reaction ZrCl(OH)₃⁺(g) → ZrCl(OH)₂(g) + OH⁺(g)
functional: ωB97M-V//ωB97X-D3(BJ)
remark: not checked against measurements; a structure keeps a stray imaginary mode
dissociation energy D_0: 7.91 eV

polar orthorhombic (Pca21) HfO₂ with La on 6.25% of the cation sites and Nb on 6.25% of the cation sites, (001) film at 0% biaxial strain, one quasi-random Hf28La2Nb2O64 cell
functional: DFT (LDA)
remark: not checked against measurements
mean static dielectric constant at fixed strain: 23.4
out-of-plane static relative permittivity of the film, strain-clamped: 23.4
⟨ε_∞⟩: 5.29
static dielectric constant along the long a axis at fixed strain: 20.8
ε_22^S (static): 26.1
ε_33^S (static, polar axis c): 23.4

scandium nickel silicide ScNi₂Si₂ (space group #139)
functional: r²SCAN + Boltzmann transport
remark: this method missed its lab check
electron-phonon resistivity at 673 K along [100]: 48.8 μΩ·cm
phonon-limited electrical resistivity along c at 673 K: 26.0 μΩ·cm
ρ_ph,avg at 673 K (average over directions): 37.8 μΩ·cm

α-cristobalite SiO₂ cut along the (101) plane and hydroxylated to 4.9 Q³ Si–OH groups per nm², etch step (*O)3SiF + CF4(g) → (*O)2SiF2 + *OCF3 (CF4 breaking the Si-O back bond), 1.63 nm² cell
functional: HSE06-D3(BJ)//r²SCAN+rVV10 with a CCSD(T) cluster correction
remark: r2SCAN+rVV10 missed its lab check on barriers
E_act (adsorbed reactants → TS): 3.86 eV
saddle-point energy relative to the separated-reactant asymptote: 3.69 eV
activation energy of the reverse reaction: 3.24 eV
effective activation energy E_a,eff (greatest rise from any state to any later state): 3.86 eV

the gas-phase dissociative electron attachment e⁻ + Al(acac)3 → Al(acac)2 + acac⁻, acac: acetylacetonato
functional: B2GP-PLYP-D3(BJ)//ωB97X-D3(BJ)
remark: not checked against measurements
minimum energy thermochemically required for the reaction at 0 K: 1.90 eV

hafnium mononitride (space group #225), randomly distributed N vacancies, 2.9 per 100 lattice sites, or 6% of the N sites
functional: DFT-PBEsol
typical nearest-neighbour N–N separation: 3.16 Å
typical shortest N–Hf distance for each N atom: 2.23 Å
typical nearest-neighbour Hf–Hf separation: 3.14 Å

Mo(110) (clean surface), reaction butanal → C4H7O* + H* (by C-H scission), 1.12 nm² cell
functional: rev-vdW-DF2//r²SCAN+rVV10
remark: not checked against measurements
reaction energy before product desorption, relative to the separated reactants: -2.55 eV

an As dangling bond (backed by three Ga) near the interface of HfO2 on GaAs(110), 1.2 Å into the GaAs from interface 2, the lower (110) face of GaAs against HfO2, total charge 0, reaction: As• + H2 → As-H + H
functional: RPBE
remark: one path at one site in one model; the released atom ends up bonded, not free; not checked against measurements
IS energy referenced to the separated reactants, neutral dangling bond and gas-phase H₂: 0.81 eV
saddle-point energy relative to the neutral dangling bond and H₂ at infinite separation: 1.46 eV
E_FS relative to neutral DB + H₂(g): 0.91 eV
reaction energy referenced to isolated reactants, with the products fully separated: 1.89 eV

pair of neutral Cr and Hf atoms in vacuum, lowest electronic state found, classical scattering by the repulsive part of the potential, Cr striking Hf at rest, by laboratory energy
functional: scalar-relativistic r²SCAN
remark: not checked against measurements
nuclear contribution to the stopping cross section at 129 eV: 172 eV Å²
nuclear contribution to the stopping cross section at 387 eV: 341 eV Å²
nuclear contribution to the stopping cross section at 1291 eV: 666 eV Å²
nuclear contribution to the stopping cross section at 3874 eV: 1090 eV Å²

polar orthorhombic (Pca21) Hf0.5Zr0.5O2 with Ti on 25% of the cation sites, stress-free, one quasi-random Hf12Zr12Ti8O64 cell, lowest unconstrained path found for polarization reversal in 32 formula units
functional: HSE06 on r²SCAN+rVV10 geometries
remark: the saddle is unconfirmed
calculated electronic band gap (at the transition state): 4.77 eV

Ta (space group Im-3m), under a constant hydrostatic pressure of 4 GPa
functional: DFT-r2SCAN
a-axis lattice constant: 3.282 Å
measured: Ta (bcc, Im-3m) at ambient pressure: a = 3.3 Å (bulk)

HCN(ads) on TiN(100) with N/Ti termination
functional: r²SCAN+rVV10//rev-vdW-DF2
remark: the same calculation in rev-vdW-DF2 missed its lab check on binding energies
harmonic ΔG_ads at 200 °C, 10 Pa: 0.30 eV
harmonic ΔG_ads at 300 °C, 10 Pa: 0.54 eV
harmonic ΔG_ads at 400 °C, 10 Pa: 0.79 eV

gaseous PtH(CH3)2(NH2)
functional: ωB97X-D3(BJ)
remark: a species has a lower, rearranged form
μ: 0.28 D

the transition state of the gas-phase reaction WCl5 + Si(NH2)4 → W(NHSi(NH2)3)Cl4 + HCl, doublet path, step 1 of 2; second reactant: a molecular model of an amino group; surface modeled: silicon nitride
functional: ωB97X-V
remark: another of the model's groups binds in the highest saddle, which may lie too low
net spin population on the first reactant fragment: 0.96

the reaction RuH2(PF3)4(g) + 2 O2(g) → Ru(s) + 4 POF3(g) + H2(g)
functional: optB88-vdW//rev-vdW-DF2
remark: this method missed its lab check, putting depositions too far uphill
ΔE_el for the reaction: -8.95 eV
Gibbs free energy of reaction at 200 °C and 1 bar partial pressure of each gas: -10.06 eV
Gibbs free energy of reaction at 300 °C and 1 bar partial pressure of each gas: -10.28 eV
Gibbs free energy of reaction at 400 °C and 1 bar partial pressure of each gas: -10.49 eV

wurtzite gallium(III) nitride, Ir on the Ga site, charge +2, no free-carrier scattering, 1e20 defects/cm³, averaged over directions
functional: PBEsol (partly with r²SCAN force constants) + T-matrix and Boltzmann transport
remark: the same calculation in r2SCAN missed its lab check on dopants that give free carriers; the defect's scattering is probably a little low; from a small supercell, whose images affect the defect strongly
lattice thermal conductivity at 300 K with defect scattering from force-constant changes only: 133 W m-1 K-1

one V atom on suspended single-layer 1H-MoS₂ with a vacancy cluster of one Mo plus three nearest-neighbour S atoms, cut from the top face, at the transition state for passing through
functional: r²SCAN+rVV10
remark: the top is a crossing of two electronic states
energy cost of deforming the sheet: 0.99 eV

clean amorphous InGaZnO₄ surface, surface Ga atom (bonded to 4 O, and to N of the adsorbate; 2.0 Å below the adsorbate-free surface's top heavy atom) beside intact adsorbed Zr(NMe2)4, coverage 0.86 per nm²
functional: r²SCAN ΔSCF on r²SCAN+rVV10 geometries
remark: its lab check passed, but had no case like this; one small patch, and a learned potential made the glass; partly dissociated, with a bond stretched by over 18%; its calibration, in a metal, may not carry over
Ga 2p3/2 core ionization energy (relative to the vacuum level of the surface with no adsorbate, calibrated using one experimental peak): 1123.02 eV

amorphous Ga₂O₃, O atom (bonded to 3 Ga; 3.12 Å from the defect) at an O vacancy (charge +2; the missing O was bonded to 3 Ga; nearest metals Ga at 2.1 Å, Ga at 2.4 Å, Ga at 3.0 Å, Ga at 3.2 Å and Ga at 3.5 Å)
functional: DFT-r2SCAN
remark: not checked against measurements; a learned potential made the glass; the structure isn't a minimum in HSE06; includes a lasting rearrangement of the glass; without the cell's charged background, about 0.2 eV higher per unit of positive charge; with the core hole its sign may differ
initial-state ΔBE(O 1s) vs. the O mean in the defect-free film: -0.61 eV
initial-state oxygen 1s core-electron binding energy minus that of the same atom without the defect: -0.01 eV

cobalt cluster containing 6 atoms, supported on aluminum(111), lowest form found, unreacted with the surface
functional: RPBE
remark: the same calculation in r2SCAN+rVV10 missed its lab check; a larger cell may hold a lower, longer shape; rests on an intact structure that is metastable against reacting with the surface
energy gain per atom on clustering of isolated adatoms (positive if clustering is favorable): 0.57 eV
reaction energy for cluster(N) → cluster(N−1) + isolated adatom, all adsorbed: 0.95 eV
excess energy per atom relative to the bulk metal: 0.65 eV
average energy per atom needed to remove all atoms of the cluster from the surface to vacuum as free atoms: 3.70 eV
fragmentation energy into adsorbed clusters of 4 and 2 atoms: 1.21 eV
fragmentation energy into adsorbed clusters of 3 and 3 atoms: 0.85 eV

wurtzite ZnO (space group P63mc), S on O's site next to a vacancy of Zn, charge 0, atom: Zn with 3 O at 1.97 to 1.98 Å and 1 S at 2.36 Å, 2.0 Å from the defect
functional: PBEsol ΔSCF on r²SCAN geometries
remark: such values missed their lab check, which had only other elements
Zn 2p BE shift vs. pristine crystal: 0.25 eV

HfCp2Me2 adsorbed on amorphous Si3N4 with 4.3 NH2 and 4.3 NH per nm², coverage 0.86 per nm², intact
functional: HSE06-D3//r²SCAN+rVV10
remark: not checked against measurements; one small patch, and a learned potential made the glass; the surface is metastable, as it has a lower form
adsorption energy, defined as E(adsorbate/surface) − E(surface) − E(free adsorbate): -0.98 eV

pair of neutral Mn and Br atoms in vacuum, lowest electronic state found, positive if the Br end is positive
functional: scalar-relativistic r²SCAN
electric dipole moment at an internuclear distance of 0.6 Å: 2.73 D
electric dipole moment at an internuclear distance of 0.7 Å: 1.82 D
electric dipole moment at an internuclear distance of 0.8 Å: -0.14 D
electric dipole moment at an internuclear distance of 0.9 Å: 0.37 D
electric dipole moment at an internuclear distance of 1 Å: 0.14 D
electric dipole moment at an internuclear distance of 1.1 Å: 0.15 D

4H-SiC(0001), with one OH on each top Si atom, band of the bend of OH bonded to Si (the higher in wavenumber of 2 such; one mode per cell), 1.0 nm² cell
functional: DFT-PBEsol
remark: an idealized termination
harmonic vibrational frequency: 1059 cm^-1

Cl-covered Si0.5Ge0.5(001)-2×1, strained to the lattice of Si (−2.0%), reaction SiH4(g) + Cl* → H* + SiH3Cl(g) (exchange with a surface group; the two bonds swap partners) at a surface Si atom, 2.36 nm² cell
functional: ωB97M-V//r²SCAN+rVV10 with a CCSD(T) cluster correction
remark: not checked against measurements; one random arrangement of the alloy
barrier height referenced to the adsorbed state: 1.66 eV
ΔE_TS with reactants at infinite separation as reference: 1.51 eV
reverse reaction barrier relative to the adsorbed product state: 1.69 eV
overall kinetic barrier for reaction and desorption (largest cumulative climb between any state and a later one): 1.66 eV

a-InGaZnO (In:Ga:Zn = 1:3:2), Zn atom (bonded to 5 O at 1.91 to 2.22 Å), defect-free, quenched sample 3
functional: r²SCAN with semicore states
remark: such values missed their lab check; a learned potential made the glass
C_Q(⁶⁷Zn): -17.7 MHz

Mo_i in amorphous Ni₅₅W₄₅, relaxed from the largest voids, mean over sites
functional: DFT-r2SCAN
remark: a learned potential made the glass
Bader charge of Mo at the saddle point of the lowest-barrier hop: 0.32 e
Bader atomic volume of Mo at the saddle point of the lowest-barrier jump: 14.2 Å³
local magnetic moment of Mo at the transition state of the lowest-barrier jump: 0.0 μB
d_NN(Mo) at the saddle point of the lowest-barrier hop: 2.38 Å

α-PbO₂-structured TiO₂ with 2 La_Ti and 1 W_Ti substitutions in 8 formula units, lowest arrangement found, stress-free, space group C2
functional: r²SCAN+rVV10
remark: not checked against measurements; the α-PbO2-type cell is partly reconstructed; the α-PbO2-type cell's phonons weren't tested
average Ti–ligand bond length: 1.930 Å
Ti-site ECoN: 5.1
average W–ligand bond length: 1.906 Å
W-site ECoN: 5.7
average La–ligand bond length: 2.462 Å
La-site ECoN: 7.6

amorphous HfO₂ with 6.7 OH/nm², reaction PH2(tBu) → C4H10P* + H* (by P-H scission, with the H going to the surface's O; PH2(tBu) = (tert-butyl)phosphine), 1.19 nm² cell
functional: r²SCAN+rVV10
remark: this method missed its lab check on barriers; one patch of a glass that a learned potential made; other bonds change too
surface reaction barrier starting from the adsorbed state: 1.05 eV
ΔE‡ relative to the separated reactants: 0.04 eV

SiO₂/Si(001) (model 2), Si atom (bonded to 4 Si at 2.33 to 2.35 Å; 3.1 Å from the defect's centre; 6.5 Å into the Si from the interface) at interstitial H (charge +1; 7.3 Å into the Si from the interface) in a stack
functional: HSE06 ΔSCF
remark: atoms' shifts narrowly missed their lab check; one small model of the interface; the frozen core made Si's shifts 12% too large in test molecules
Si 2p core-level shift relative to the mean binding energy inside defect-free Si: 0.37 eV

clean (100) surface of MgO, ligand transfer O* + CCl4 → O-CCl3* + Cl*, which hands Cl to a top Mg atom (originally bonded to 5 O), 1.41 nm² cell
functional: rev-vdW-DF2//r²SCAN+rVV10
remark: not checked against measurements; a lower path may exist; a structure isn't fully relaxed; its electronic state is in doubt; the ligand ends on another atom; the saddle may be that of another motion
E(TS) − E(adsorbed state): 1.55 eV
saddle-point energy relative to the separated reactants: 1.15 eV
E_a,rev: 2.36 eV
max_(i<j) (E_j − E_i) along the reaction path: 1.55 eV

wurtzite Al₀.₇₅Sc₀.₂₅N doped with 8.33% B on the cation sites, (0001) film at 0% biaxial strain, one quasi-random Al32Sc12B4N48 cell, lowest unconstrained path found for polarization reversal in 48 formula units
functional: r²SCAN+rVV10
volume per cation at the transition state: 21.86 Å³
(c/a)_TS: 1.532
calculated electronic band gap (at the transition state): 2.93 eV